Computed values

When orthorhombic lead(II) zirconate is calculated with r2SCAN, the electron mass (along c) is 0.28 m_e, the electron mass (along b) is 0.42 m_e and the electron mass (along a) is 0.66 m_e.
When monoclinic As<sub>2</sub>H<sub>3</sub>LiO<sub>7</sub> (C2/m, No. 12) is calculated with r2SCAN, the electron mass (at 3° from the normal to the bc plane) is 0.54 m_e, the electron mass (along b) is 0.56 m_e and the electron mass (at 3° from c) is 0.59 m_e.
We ran r2SCAN+rVV10 on monoclinic lithium yttrium bromide (Li<sub>3</sub>YBr<sub>6</sub>) (C2, No. 5) and found that its electron mass (at 4° from the normal to the bc plane) is 1.4 m_e, its electron mass (along b) is 1.5 m_e and its electron mass (at 4° from c) is 1.6 m_e.
When Cs3La3US8 (R-3m) is calculated with r2SCAN+rVV10, the electron mass (in the ab plane) is 2.1 m_e.
We ran r2SCAN on SrHgF5 (C2/c) and found that its electron mass (along c) is 9.3 m_e, its electron mass (along b) is 9.9 m_e and its electron mass (normal to the bc plane) is 13 m_e.
We ran r2SCAN on BaSn2O3 (Cmcm) and found that its electron mass (along a) is 0.13 m_e, its electron mass (along b) is 0.36 m_e and its electron mass (along c) is 1.1 m_e.
We ran r2SCAN+rVV10 on K3Tb3PaS8 (R-3m) and found that its electron mass (in the ab plane) is 0.83 m_e and its electron mass (along c) is 0.91 m_e.
We ran r2SCAN+U on monoclinic CaCoLaNbO<sub>6</sub> (Pc, No. 7) and found that its electron mass (along b) is 3.9 m_e, its electron mass (at 19° from the normal to the ab plane) is 26 m_e and its electron mass (at 19° from a) is 30 m_e.
When monoclinic CsMnS<sub>2</sub> (C2/m, No. 12) is calculated with r2SCAN+rVV10, the electron mass (along b) is 0.67 m_e, the electron mass (normal to the ab plane) is 1.7 m_e and the electron mass (along a) is 2.9 m_e.
When rhombohedral ErS<sub>2</sub>Tl (R-3m, No. 166) is calculated with r2SCAN+rVV10, the electron mass (in the ab plane) is 1.1 m_e and the electron mass (along c) is 0.68 m_e.
We ran r2SCAN+rVV10 on tetragonal As<sub>5</sub>AuSr<sub>8</sub> (I-4, No. 82) and found that its electron mass (in the ab plane) is 4.0 m_e and its electron mass (along c) is 1.5 m_e.
We ran r2SCAN+rVV10 on monoclinic Br<sub>3</sub>H<sub>2</sub>K<sub>3</sub> (C2/m, No. 12) and found that its electron mass (along b) is 0.49 m_e, its electron mass (at 12° from a) is 0.53 m_e and its electron mass (at 12° from the normal to the ab plane) is 1.8 m_e.